Calculated properties

## LuCuSi in P6_3/mmc
DFT-PBEsol results
formation energy per atom: -0.68 eV atom⁻¹

## Cs4TlBr5 in I4, biaxially strained by +1% in the (001) plane
DFT-PBEsol results
strain energy: 0.909 meV/atom
mean biaxial stress (tension positive): 0.319 GPa